Calculated properties

When an O atom (bonded to 2 In and 1 Zn; 3.18 Å from the defect) at interstitial H (charge +1; as a hydroxyl; nearest metals Zn at 2.3 Å, Ga at 2.5 Å, In at 2.6 Å, Zn at 2.8 Å and In at 2.9 Å) in amorphous InGaZnO4 of low density (5.53 g/cm³) is calculated with HSE06 on r2SCAN geometries (remark: such values missed their lab check; a learned potential made the glass), the quadrupole coupling C_Q of ¹⁷O is 4.92 MHz.